Simulation summary

formula, case, theory, remark, calculated Γ-point band gap (68-atom sheet supercell) [eV]
one Si atom on freestanding h-BN monolayer with a 4-atom nanopore (one B and its 3 nearest neighbours missing), in the landing configuration, HSE06-D3(BJ) on r²SCAN+rVV10 geometries, bonds of the sheet break open, 2.71